Computed values

MgHg2S3 (Cmc21) / optPBE-vdW / heat of formation: -0.63 eV per atom
monoclinic Pd3Au3InSb (Pm, no. 6) / MACE-MPA-0 (machine-learned potential) / heat of formation: -0.26 eV per atom
monoclinic KNa2Au3C6 (C2/m, no. 12) / r²SCAN / heat of formation: 0.16 eV per atom
monoclinic Al2InGaTeSe3 (Pm, no. 6) / PET-MAD-S 1.6+D3(BJ) (machine-learned potential) / heat of formation: -0.65 eV per atom
rhombohedral HfZrTaSe6 (R3, no. 146) / PET-OMAD-S (machine-learned potential) (remark: doubtful: it includes the strain energy of another functional's geometry) / heat of formation: -1.14 eV per atom
monoclinic Ru3CoNi2 (Cm, no. 8) / BEEF-vdW (remark: doubtful: it includes the strain energy of another functional's geometry) / heat of formation: 0.14 eV per atom
BaInAlTe4 (P4/nbm) / HSE06 / heat of formation: -1.02 eV per atom
monoclinic Lu3ScH4O4Se4 (Cm, no. 8) / r²SCAN / heat of formation: -2.10 eV per atom
tetragonal CaHf4Zn5 (P4/mmm, no. 123) / PET-MAD-S 1.6 (machine-learned potential) / heat of formation: -0.21 eV per atom
monoclinic VTeSe4 (C2/m, no. 12) / r²SCAN+D3(BJ) (remark: doubtful: it includes the strain energy of another functional's geometry) / heat of formation: -0.39 eV per atom
Sc6ZnBi2 (P-62m) / PBEsol / heat of formation: -0.47 eV per atom
trigonal LiTlZnSe2 (P3m1, no. 156) / OFR2 (remark: doubtful: it includes the strain energy of another functional's geometry) / heat of formation: -0.79 eV per atom
trigonal CoAuIn3 (P3m1, no. 156) / r²SCAN+rVV10 / heat of formation: -0.06 eV per atom
tetragonal In8Al (I4/mmm, no. 139) / r²SCAN+D4+SOC (remark: doubtful: it includes the strain energy of another functional's geometry) / heat of formation: 0.06 eV per atom
monoclinic InAlSe2 (C2/m, no. 12) / SevenNet-0 (machine-learned potential) / heat of formation: -0.68 eV per atom
tetragonal CsAgCdTe2 (I-4m2, no. 119) / OFR2 (remark: doubtful: it includes the strain energy of another functional's geometry) / heat of formation: -0.65 eV per atom
monoclinic Ca2LaYAl4Si4 (C2/m, no. 12) / r²SCAN+SOC / heat of formation: -0.53 eV per atom
orthorhombic Hf4N (Cmmm, no. 65) / PBEsol / heat of formation: -0.78 eV per atom
Hf2ZrV2Se10 (C2/m), sheet, 1 layer / rVV10 / heat of formation: -0.88 eV per atom
tetragonal BaMnRuP2 (I-4m2, no. 119) / PBEsol / heat of formation: -0.87 eV per atom
rhombohedral VIn3Ga (R-3m, no. 166) / MACE-MPA-0 (machine-learned potential) / heat of formation: 0.06 eV per atom
orthorhombic MoPd2 (Cmcm, no. 63) / PBEsol / heat of formation: -0.14 eV per atom
tetragonal CuAuSn (I4/mmm, no. 139) / MACE-MPA-0 (machine-learned potential) / heat of formation: -0.09 eV per atom
monoclinic Cu2SiTe3 (Cc, no. 9) / r²SCAN / heat of formation: -0.12 eV per atom
Ta2Re3W2 (Cm) / HSE06 / heat of formation: -0.20 eV per atom
W2SeTe3 (Pm) / r²SCAN+rVV10 (remark: doubtful: it includes the strain energy of another functional's geometry) / heat of formation: -0.22 eV per atom
HfTa2WC4 (Cm) / HSE06 / heat of formation: -0.61 eV per atom
rhombohedral Y4Ir2Pd (R-3m, no. 166) / HSE06 (remark: doubtful: it includes the strain energy of another functional's geometry) / heat of formation: -0.94 eV per atom
Ti4AuN3 (P63/mmc) / r²SCAN / heat of formation: -1.60 eV per atom
hexagonal V4N2PAs (P-6m2, no. 187) / PET-OMat-S (machine-learned potential) / heat of formation: -0.86 eV per atom
hexagonal FrLuS2 (P63/mmc, no. 194) / PET-MAD-S 1.6 (machine-learned potential) / heat of formation: -2.00 eV per atom
tetragonal Be2SnGeP4 (I-4, no. 82) / SevenNet-l3i5+D3(BJ) (machine-learned potential) / heat of formation: -0.25 eV per atom